Simulation summary

## Si28B24N54C8H10 model of amorphous SiBCN with 8 at.% hydrogen, one CH4 molecule, static geometry at the minimum-energy site of one simulation cell, centre 2.84 Å from the closest atom of the guest-free glass, closest contact H···H = 2.43 Å
r²SCAN+rVV10 results
remark: the glass is a bond-switching model; for the intact gas, which may also react with the glass
guest harm. vib. freq. (highest, glass fixed): 3120 cm-1
2nd largest harmonic wavenumber of the guest species with the host immobilized: 3110 cm-1
ω_harm of the guest (3rd highest mode, fixed host): 3100 cm-1
4th highest harmonic vibrational wavenumber of the guest in the rigid glass: 2990 cm-1
5th highest harmonic vibrational wavenumber of the guest in the rigid glass: 1550 cm-1
6th highest harmonic vibrational wavenumber of the guest in the rigid glass: 1540 cm-1

## Si(111) with a single hydrogen atom chemisorbed on each first-layer silicon atom, etch step (*Si)GeH2F → *SiF + GeH2(g) (GeH2 leaving), 1.15 nm² surface cell
r²SCAN+rVV10 results
new Si-F bond length in the product: 1.62 angstrom

## gas-phase electron-impact dissociative ionization AlH(NCO) + e⁻ → NCO⁺ + AlH + 2e⁻
ωB97M-V//ωB97X-D3(BJ) results
remark: not checked against measurements
E_th (thermochemical, 0 K): 15.31 eV

## F on O's site in amorphous Ga-Zn oxide (Ga:Zn = 1:5), at an O site originally bonded to Zn at 1.93 Å, Zn at 1.95 Å, Zn at 1.95 Å, Zn at 2.02 Å
DFT-r2SCAN results
remark: a learned potential made the glass; not checked against measurements; one site in one model
reaction energy for filling the oxygen vacancy with ½F2 (charge state 0 → +1, Fermi level at the CBM, negative if favorable): -4.13 eV
reaction energy for filling the oxygen vacancy with ½F2 (charge state +2 → +1, Fermi level at the CBM, negative if favorable): -5.63 eV

## O(2×1)/Mo(110) with threefold-hollow adsorption at θ_O = 0.5, Al atom (bonded to O and 2 C, and to O of the surface) of intact adsorbed AlMe2(OiPr), adsorption density 0.89 nm⁻²
RPBE ΔSCF on r²SCAN+rVV10 geometries results
remark: its lab check passed, but had no case like this; its calibration, in a metal, may not carry over; at best metastable, as a reacted form is lower
E_B(Al 2p3/2) (E_F = 0, calibrated to one experimental line): 73.24 eV

## amorphous In-Ga-Zn oxide (In:Ga:Zn = 5:1:3), nearest metal to an H on metal at an O vacancy holding one H (charge +1)
HSE06 ΔSCF on r²SCAN geometries results
remark: not checked against measurements; a learned potential made the glass; without the cell's charged background, about 0.2 eV higher per unit of positive charge; some sites aren't minima in HSE06; some sites include a lasting rearrangement of the glass
average In 3d binding energy shift for 6 sites occupied by In, with respect to the In average in the defect-free film: 0.26 eV
lowest In 3d binding energy shift among 6 In sites with respect to the In average in the defect-free film: -0.08 eV
highest In 3d core-level shift among 6 In sites, relative to the mean In 3d binding energy of the defect-free film: 0.86 eV
relative In 3d binding energy (In mean in the defect-free film set to zero), mean across the 3 sites with 4 O + 1 H coordination: 0.38 eV
relative In 3d binding energy (In mean in the defect-free film set to zero), mean across the 3 sites with 5 O + 1 H coordination: 0.13 eV

## substitutional Ag at a top-layer Si site of the Si-terminated CoSi2(111) surface
rev-vdW-DF2 results
remark: this method missed its lab check on pure metals; the thin clean slab is slightly more stable with its upper planes slid
substitution energy of Ag for Si relative to bulk Ag and bulk Si: 1.34 eV
energy of segregation from the corresponding site 6.1 Å deep to this site (negative if favorable): -0.81 eV

## reaction Rh(C2H4)2(acac)(g) + 9/4 HCHO(g) → Rh(s) + 7/2 C2H4(g) + 17/4 CO(g) + 11/4 H2(g), acac: acetylacetonate
optB88-vdW//rev-vdW-DF2 results
remark: this method missed its lab check, putting depositions too far uphill
ΔE_el for the reaction: 4.36 eV
free energy of reaction, ΔG_r, at 200 °C and a partial pressure of 1 bar for each gas: -1.52 eV
free energy of reaction, ΔG_r, at 300 °C and a partial pressure of 1 bar for each gas: -2.57 eV
free energy of reaction, ΔG_r, at 400 °C and a partial pressure of 1 bar for each gas: -3.61 eV

## polar o-phase (Pca21) HfO2 (110) film with 4 layers of metal ions and vacuum on both sides, c as the polar axis, unpassivated
r²SCAN+rVV10 results
remark: not checked against measurements
cation-plane spacing d(1–2), numbered from the outermost plane, mean of top and bottom: 1.215 angstrom
cation-plane spacing d(2–3), numbered from the outermost plane, mean of top and bottom: 2.361 angstrom

## wz-GaN with a cation-site Sc concentration of 33.3%, (0001) thin film, in-plane biaxial strain +2%, one Ga32Sc16N48 quasirandom supercell, homogeneous ferroelectric switching along the path through the planar h-BN-like configuration
HSE06 on r²SCAN+rVV10 geometries results
theoretical band-gap energy (at the transition state): 3.04 eV

## overlayer of NH2 on Si-terminated C49-TiSi2(021) (a < c < b setting), surface cell area 1.36 nm²
rev-vdW-DF2 results
remark: the surface itself rearranges
work function for an areal density of 14.7 adsorbates per nm²: 2.27 eV
average Bader charge per adsorbate at a coverage of 14.7 nm⁻²: -0.77 e

## pristine W(110), reaction C2F3O* → CF3* + CO* at a full inhibitor layer of CF3COOH (bound by CF3COOH → C2OF3* + O* + ½ H2; 3.4 per nm²), 1.48 nm² supercell
transition-state theory on optB88-vdW//r²SCAN+rVV10 results
remark: r2SCAN+rVV10 missed its lab check on layers' densities and losses
Arrhenius activation energy for the forward reaction (250 °C): 1.79 eV
lg(k_forward/s⁻¹) at 250 °C: -4.0
log10 of the one-way (forward) rate per site in s⁻¹ at 250 °C, with no reverse reaction: -4.0

## an isolated pair of neutral Al and Hf atoms, lowest electronic state found, spin-unrestricted
scalar-relativistic r²SCAN results
net number of unpaired spins at a separation of 0.6 Å: 3
net number of unpaired spins at a separation of 0.7 Å: 1
net number of unpaired spins at a separation of 0.8 Å: 1
net number of unpaired spins at a separation of 0.9 Å: 3
net number of unpaired spins at a separation of 1 Å: 5
net number of unpaired spins at a separation of 1.1 Å: 5

## amorphous In-Ga-Zn oxide (In:Ga:Zn = 3:1:1), In atom (bonded to 6 O; 3.22 Å from the defect) at interstitial H (charge +1; as a hydroxyl; nearest metals In at 2.6 Å, In at 2.6 Å, In at 2.8 Å, In at 2.9 Å and In at 3.1 Å)
DFT-r2SCAN results
remark: such values missed their lab check, which had only other elements; a learned potential made the glass
¹¹⁵In NQCC (C_Q): 252 MHz
η (EFG): 0.65

## non-crystalline In–Ga–Zn oxide with [In]:[Ga]:[Zn] = 1:2:1, Ga atom (bonded to 4 O at 1.83 to 1.91 Å), quenched structure 4, no defects
DFT-r2SCAN results
remark: such values missed their lab check; a learned potential made the glass
⁷¹Ga C_Q: -17.8 MHz
η (EFG): 0.77

## Ag(775) (Fm-3m), non-reconstructed, misoriented from the (111) plane
DFT-PBEsol results
remark: not checked against measurements
surface energy γ: 1.08 J m-2
measured: Ag (Fm-3m): mean surface energy 1.14 J/m² (crystal-vapor)

## antipolar orthorhombic (Pbca) HfO2 with Zr on 25% of the cation sites, with the dopants filling adjacent cation planes in turn, normal to the polar phase's a axis, Hf24Zr8O64 supercell, cell shape and volume relaxed to zero stress
DFT (LDA) results
shortest pseudocubic lattice parameter: 4.958 angstrom
b_pc (a_pc ≤ b_pc ≤ c_pc): 5.008 angstrom
longest edge of the pseudocubic cell: 5.186 angstrom

## Ce-doped polar orthorhombic HfO2 (Pca2₁) with Ce on 25% of cation sites, cell and ions relaxed to zero stress, single Hf24Ce8O64 SQS cell
DFT (LDA) results
remark: not checked against measurements
ε_∞ (mean): 5.85

## the reaction CH3C(CH)CH2* → CH3C(CH)CH* + H* on Si-terminated hexagonal MoSi2(10-11)
rev-vdW-DF2 results
stretched C-H bond length in the TS geometry (bond breaking): 1.60 angstrom
magnitude of the imaginary vibrational wavenumber at the saddle point, slab kept rigid: 687 cm-1
net atomic Bader charges summed over the adsorbate in the transition state: -1.80 e
ZPE correction to E_a,fwd: -0.14 eV

## gas-phase dissociation Si(NMe2)3(OMe) → Si(NMe2)3 + OCH3
B2GP-PLYP-D3(BJ)//ωB97X-D3(BJ) results
remark: not checked against measurements
D_0: 5.18 eV

## Σ65 (810)[001] symmetric tilt grain boundary in fcc Al
PBEsol + Landauer transport results
remark: the same calculation in r2SCAN missed its lab check
specific resistance: 0.230 fΩ m²
1 − T̄ (T̄ = mean electron transmission probability): 26.1 %
Landauer G/A: 1.137 ×10¹⁵ S/m²

## gas-phase dissociation InCl2(OCH2CF3)⁺ → InCl2 + OCH2CF3⁺ (rearranged)
ωB97M-V//ωB97X-D3(BJ) results
remark: not checked against measurements
energy change on dissociation at 0 K: 1.06 eV

## TaN (P-6m2), Ti diffusion via vacancies, replacing tantalum, with a tantalum-site vacancy as its partner
PBEsol on r²SCAN geometries results
remark: the same calculation in r2SCAN missed its lab check; a lower path may be missing
Q at fixed vacancy concentration: 3.56 eV

## 3C-SiC, O interstitial defect (O_i), 1e20 neutral defects per cm³ at 300 K, in the relaxation time approximation
r²SCAN + T-matrix and Boltzmann transport results
remark: this method missed its lab check; rough, as an atom is too loosely held to be harmonic
vibrational frequency below which modes carry 50% of the phonon heat flux: 3.7 THz
phonon mean free path at 50% cumulative thermal conductivity: 840 nm